formula, symmetry, functional, minimum plutonium–fluorine bond distance d_min [angstrom], minimum plutonium–bromine bond distance d_min [angstrom]
PuBrF2, "Cmcm, No. 63", r2SCAN+U, 2.41, 3.01